| Crystal | System | Theory | Remark | Reaction threshold energy from thermochemistry at 0 K [eV] |
|---|---|---|---|---|
| gas-phase dissociative ionization e⁻ + GeCl3(NMe2) → GeCl3⁺ + NMe2 + 2 e⁻ | - | CCSD(T)//ωB97X-D3(BJ) | not checked against measurements | 11.69 |
| the gas-phase dissociative ionization e⁻ + Sn(MeCp)2 → Sn(MeCp)⁺ + MeCp + 2 e⁻ | - | B2GP-PLYP-D3(BJ)//ωB97X-D3(BJ) | not checked against measurements | 7.83 |
| gas-phase dissociative electron attachment e⁻ + W(C2Me2)(CO)5 → W(CO)5⁻ + MeC≡CMe | C2Me2: 2-butyne | r²SCAN-D4//ωB97X-D3(BJ) | not checked against measurements | -1.03 |
| gas-phase ion-pair formation e⁻ + Mn(iPr-amd)2 → Mn(iPr-amd)⁺ + iPr-amd⁻ + e⁻ | iPr-amd: N,N'-diisopropylacetamidinato | r²SCAN-D4//ωB97X-D3(BJ) | not checked against measurements | 7.93 |
| gas-phase dissociative ionization e⁻ + Cu(nacnac)(N2) → Cu(N2) + nacnac⁺ (rearranged) + 2 e⁻ | nacnac: N,N'-dimethyl-2,4-pentanediiminato | PBE0-D3(BJ)//ωB97X-D3(BJ) | not checked against measurements; a ligand is only loosely held, with no true bond | 8.34 |
| the gas-phase dissociative ionization e⁻ + AsH(OiPr)2 → AsH(OiPr)⁺ + OiPr + 2 e⁻ | - | CCSD(T)//ωB97X-D3(BJ) | not checked against measurements | 10.94 |
| the gas-phase dissociative electron attachment e⁻ + Co(NH2)(chd) → Co(chd)⁻ + NH2 | chd: 1,3-cyclohexadiene | CCSD(T)//ωB97X-D3(BJ) | not checked against measurements; a ground state's spin is unsure; spin-contaminated | 3.04 |
| the gas-phase dissociative electron attachment e⁻ + Ti(NCO)(NMe2)3 → Ti(NCO)(NMe2)2⁻ + NMe2 | - | r²SCAN-D4//ωB97X-D3(BJ) | not checked against measurements | 2.83 |
| gas-phase ion-pair formation e⁻ + GeMe(OMe)2 → GeMe(OMe)⁺ + OCH3⁻ + e⁻ | - | CCSD(T)//ωB97X-D3(BJ) | not checked against measurements | 8.96 |
| gas-phase dissociative ionization e⁻ + MoCl3(NMe2) → MoCl3 + NMe2⁺ (rearranged) + 2 e⁻ | - | B2GP-PLYP-D3(BJ)//ωB97X-D3(BJ) | not checked against measurements | 8.81 |
| electron-impact cracking of InCl2(NC4H8) gas to InCl2⁺ + NC4H8 + 2e⁻ | ligand: pyrrolidino | CCSD(T)//ωB97X-D3(BJ) | not checked against measurements | 10.58 |
| the gas-phase dissociative electron attachment e⁻ + SbMe2(NEt2) → SbMe2⁻ + NEt2 | - | PBE0-D3(BJ)//ωB97X-D3(BJ) | not checked against measurements | 1.29 |